DFT results

DFT-PBEsol gives Al_5/TiN(100) (clean surface) (prior to any reaction with the substrate) (remark: the same calculation in r2SCAN+rVV10 missed its lab check; a larger cell may hold a lower, longer shape) an energy of the heaped or upright form less the flat-lying form of 0.31 eV. HSE06+D3(BJ)//r2SCAN+rVV10 gives Al6/H-Si(111), with one H on every top Si atom (prior to any reaction with the substrate) (remark: the same calculation in r2SCAN+rVV10 missed its lab check; a lower flat form between the capping groups may have been missed; a larger cell may hold a lower, longer shape; rests on an intact structure that is metastable against reacting with the surface; the flat form may be barely stable, or a saddle; the heaped form may be barely stable, or a saddle) an energy of the heaped or upright form less the flat-lying form of -0.93 eV. r2SCAN+rVV10 gives a 3-atom Cu cluster on α-cristobalite SiO2(101) with 4.9 Si-CH3 per nm² (unreacted with the surface) (remark: this method missed its lab check; the flat form isn't level) an energy of the heaped or upright form less the flat-lying form of -0.30 eV.